[DFT-r2SCAN] amorphous oxide of Ga and Zn in the atomic ratio 2:1, O atom (bonded to 2 Ga and 1 Zn; 2.99 Å from the defect) at an O vacancy holding two H (charge 0; as two H on metals; the missing O was bonded to 3 Ga; nearest metals Ga at 1.8 Å, Ga at 2.1 Å, Ga at 2.2 Å, Zn at 3.4 Å and Ga at 3.5 Å) (remark: not checked against measurements; a learned potential made the glass; with the core hole its sign may differ): ΔEB(O 1s, initial state) with respect to the pristine-film O average = -0.19 eV, initial-state chemical shift of the O 1s XPS binding energy from the same atom's defect-free value = -0.29 eV
[r2SCAN+rVV10//rev-vdW-DF2] the reaction SiH3N(CH3)2* → N(CH3)2* + SiH3* on Si-terminated C54-TiSi2(111) precovered with 3.9 (Cp) per nm², 1.82 nm² cell (remark: the same calculation in rev-vdW-DF2 missed its lab check on clean surfaces' barriers; the layer has a lower arrangement that the search missed; the surface itself rearranges; the layer rearranges into a higher form than its reference, and a lower one may exist; getting through the layer probably has a higher barrier): ETS relative to the gas-phase reactant = 0.69 eV
[harmonic transition-state theory on rev-vdW-DF2] dissociation of adsorbed CH3C(CH3)NCHCH into adsorbed CH3CCH3 and CHCHN on the Al-terminated NiAl(100) surface (remark: this method missed its lab check on barriers): lg(k_fwd/s⁻¹) at 200 °C = 5.3, lg(k_fwd/s⁻¹) at 300 °C = 6.6, lg(k_fwd/s⁻¹) at 400 °C = 7.6, log10 kb (s⁻¹ per site, unit coverages) at 300 °C = -0.2
[DFT-r2SCAN] SiC (#216), Ga substituting for Si at the Si core of a 30° Shockley partial, Burgers vector 1/6⟨112⟩, line along ⟨110⟩, glide plane (111), core structure: glide set, with its core atoms paired along the line, one defect per 12.3 Å of line (remark: this method missed its lab check in Si): defect–dislocation binding energy at EF = EV + 0.49 eV, positive for attraction = 1.71 eV, defect–dislocation binding energy at EF = EV + 1.72 eV, positive for attraction = 0.43 eV
[HSE06-D3(BJ)] α-quartz SiO2(10-10) with 7.6 vicinal silanols per nm², band of the symmetric Si-C stretch of CH3 bonded to Si (mixed with the symmetric Si-O stretch of O bonded to two Si; one mode per cell) at the reacting site after the step O-H* + SiMe3(NMe2) → O-SiMe3* + HNMe2, 1.3 nm² cell (remark: the product may have lower forms): mean bond distance of the stretching bonds = 1.856 Å
[r2SCAN molecular dynamics] Si0.5Ge0.5(100)-(2×1) with one H on each dimer atom, then O added at 13.1 per nm², recoil ejection of SiO from the surface, recoil of 22.4 eV along the outward normal given to the entire SiO group with the ligands it shares with neighbours, 3 Si–O and 1 O–Si surface bonds, Si 4.83 Å beneath the top atom, cell area 1.22 nm², 0 K, one trajectory: magnetisation integrated within the SiO group's atomic spheres at t = 224.56 fs = 0.00 μB
[DFT-r2SCAN] rock salt Al0.75Sc0.25N with Zn on 2.08% of the cation sites and Hf on 2.08% of the cation sites, stress-free, one quasi-random Al34Sc12HfZnN48 cell (remark: not checked against measurements): a-axis lattice constant = 4.196 Å
[r2SCAN+rVV10//rev-vdW-DF2] WOF3(ads) on Si-terminated t-WSi2(112) (O precoverage = 12.9 nm⁻²), slab cell with a surface area of 1.24 nm² (remark: the same calculation in rev-vdW-DF2 missed its lab check on clean surfaces; the surface itself rearranges; the layer rearranges into a higher form than its reference, and a lower one may exist; may include a further rebuilding of the surface): Ead (negative = bound) = -2.87 eV
[G0W0@r2SCAN + r2SCAN relaxation energies] ferroelectric SrBi2Ta2O9, Ru dopant on a Bi site (Ru_Bi) (remark: less sure for a partly filled d or f shell; a charge may not be stable; the host's gap is unsure; not converged with the cell's size; not checked against measurements): charge-state transition level (4+/3+) referenced to the VBM = 1.11 eV
[DLPNO-CCSD(T)/CBS//B3LYP-D4 plus ωB97M-V/SMD solvation] aqueous WO2(OH)-OWO2OH + OH⁻ reaction (W–O cleavage, WO3 cluster model), 3 additional explicit water molecules, 1 M etchant, hydrolysis (remark: this method missed its lab check; the vibrations don't confirm a saddle; includes the metal's uptake of water; the metal may hold too few waters; forms with a further bridge, which can be much lower, were left out): free energy change from the separate reactants to the W-O bond-breaking transition state at 25 °C = -70.5 kJ/mol
[PBE0-D3(BJ)/SMD//B3LYP-D4] acidic Si–N hydrolysis (cluster: SiF3-NHCH3, model for: SiCN, etchant: aq. H3O⁺), plus 3 explicit H2O, etchant conc. 1 M, proceeding associatively (remark: this method missed its lab check; probably too high, as the hydronium must stay beside the bond): reactant-complex free energy at 25 °C, referenced to the free reactants = 36.6 kJ/mol, G(TS1) − G(separated reactants) for Si–O formation at 25 °C = 45.1 kJ/mol, Gibbs free energy of the first intermediate (adduct) relative to the separated reactants at 25 °C = -18.4 kJ/mol, ΔG of TS2 vs. separated reactants (H transfer, 25 °C) = -20.0 kJ/mol, Gibbs energy ΔG of the 2nd intermediate (addition complex) relative to the infinitely separated reactants at 25 °C = -34.6 kJ/mol, ΔG(TS3, Si–N cleavage + H transfer) vs. separated reactants at 25 °C = 19.9 kJ/mol
[PBEsol on HSE06 geometries] monoclinic HfO2 (P21/c), Ba on Hf's site next to Ta on Hf's site, charge -2, spin 1/2, about C1 symmetry, nucleus: Ta with 7 O at 1.94 to 2.35 Å, part of the defect and with the most spin: integrated spin magnetization in the atom's Voronoi volume = 0.538 electrons